Calculated properties

| crystal | system | method | remark | result |
|---|---|---|---|---|
| a-InGaZnO4 cooled at a rate of 270 × 10¹² K/s | O atom (bonded to 3 In and 1 Ga; 2.93 Å from the defect) at an O vacancy holding one H (charge -1; as H on metal; the missing O was bonded to 2 In and 1 Ga; nearest metals Zn at 1.7 Å, In at 2.0 Å, In at 2.5 Å, Zn at 3.0 Å and Ga at 3.5 Å) | r2SCAN | not checked against measurements; a learned potential made the glass; it may ionize in a larger cell; metals trap two of the electrons, and in HSE06 such forms are almost never as stable as charge +1; without the cell's charged background, about 0.2 eV higher per unit of positive charge; with the core hole its sign may differ | initial-state O 1s core-level binding energy shift relative to the O average in the defect-free film 0.22 eV; O 1s binding energy shift without final-state effects, relative to the same atom in the absence of the defect -0.16 eV |
| rearrangement of adsorbed Ta(NH3)F4 to adsorbed Ta(NH2)(HF)F3 on the N-terminated (10-11) surface of ε-TaN | - | optB88-vdW//rev-vdW-DF2 | this method puts whole depositions too far uphill | ΔE of reaction with adsorbates at infinite separation 0.94 eV |